First-principles data

- Pd2CuIn (I4/mmm), (100) surface, 10.1 Å film: optB88-vdW (remark: doubtful) vacuum work function 4.75 eV
- hafnium disilicide (HfSi<sub>2</sub>) (C2/c, No. 15), Ni incorporated on the Si sublattice (next to 6 Hf and 2 Si), site fraction 1/20: HSE06 hybrid DFT density of states within about 0.4 eV of the Fermi energy 0.195 states/eV per atom
- Ga4S3Te3 (Cm), sheet, 1 layer: r²SCAN+D3(BJ) mean nearest-neighbour distance 2.434 angstrom, thickness t measured between outermost atomic centres 6.847 angstrom, a-axis lattice constant 3.615 angstrom, unit-cell edge length b 7.283 angstrom
- MgCo4Sn6 (I-42m), (001) surface, 4.7 Å film: DFT (PBEsol) E<sub>surf</sub> 1.37 J m-2
- Ta<sub>3</sub>Mo (Imma, No. 74): HSE06 hybrid DFT density of states within about 0.2 eV of the Fermi energy 0.832 states/eV per atom
- GdCd<sub>2</sub> (P6/mmm, No. 191): LDA+U+SOC density of states within about 0.2 eV of the Fermi energy 0.709 states/eV per atom, largest on-site spin moment 7.002 μ_B, largest orbital moment magnitude on any atom 0.004 μ_B
- Cd<sub>2</sub>Si<sub>2</sub>AsP<sub>3</sub> (C2, No. 5): DFT (PBEsol) conduction-band effective mass 0.34 m_0
- Cr<sub>2</sub>Pd<sub>2</sub>C (R-3m, No. 166), (10-11)-oriented surface, 9.6 Å thick film: r2SCAN meta-GGA (remark: doubtful) vacuum work function 4.34 eV
- InGa<sub>6</sub>P<sub>2</sub>As<sub>5</sub> (Imm2, No. 44), neutral vacant As site (site 1 of 5), periodic cell with 28 atoms: DFT (PBEsol) calculated E<sub>LUMO</sub> − E<sub>HOMO</sub> 0.000 eV
- WIr2Al (P4/mmm), (110) surface, 8.0 Å film: r2SCAN meta-GGA vacuum work function 4.87 eV
- Hf<sub>6</sub>Fe<sub>5</sub>Co (Immm, No. 71), (001)-oriented surface, 13.2 Å thick film: r2SCAN meta-GGA (remark: doubtful) E<sub>surf</sub> 2.21 J m-2
- Na<sub>2</sub>TiTeO<sub>6</sub> (R3, No. 146), N incorporated on the O sublattice (site 2 of 2), site fraction 1/18: DSH calculated largest E<sub>g</sub> near the Fermi energy 4.403 eV, calculated E<sub>LUMO</sub> − E<sub>HOMO</sub> 4.403 eV, cell spin magnetic moment 1 μ_B, largest on-site spin moment 0.755 μ_B
- Y4ScSb5, (100) film, about 14 Å thick ({310} on the underlying cubic axes), with Dy for the outermost Y: DFT (PBEsol) density of states within about 0.2 eV of the Fermi energy 0.648 states/eV per atom, degree of spin polarisation around E<sub>F</sub> -70.36 %, largest on-site spin moment 4.628 μ_B
- IrPTe (P2<sub>1</sub>3, No. 198), (001)-oriented surface, 15.1 Å thick film: SG4 (remark: doubtful: it includes the strain energy of another functional's geometry) E<sub>surf</sub> 1.37 J m-2
- Rb2RuCl4Br2 (I4/mmm): MACE-MPA-0 (machine-learned potential) (remark: without LO-TO splitting) maximum zone-center phonon frequency (no LO-TO splitting) 287 cm^-1
- Cs<sub>2</sub>PbCl<sub>2</sub>Br<sub>2</sub> (I4/mmm, No. 139): HISS calculated minimum direct energy gap 3.611 eV